crystal, space group, method, result
Y3IrPdAgIn3, P-6, r²SCAN, N_4d(EF) of Y in states/(eV·Y atom) 0.69; N_5d(EF) of Ir in states/(eV·Ir atom) 0.35; N_4d(EF) of Pd in states/(eV·Pd atom) 0.13; N_4d(EF) of Ag in states/(eV·Ag atom) 0.047; N_5s(EF) of In in states/(eV·In atom) 0.030; N_5p(EF) of In in states/(eV·In atom) 0.58
intermetallic LaGa2Al, C2/m, r²SCAN, N_5d(EF) of La in states/(eV·La atom) 0.29; N_4f(EF) of La in states/(eV·La atom) 0.047; N_4s(EF) of Ga in states/(eV·Ga atom) 0.009; N_4p(EF) of Ga in states/(eV·Ga atom) 0.087; N_3p(EF) of Al in states/(eV·Al atom) 0.070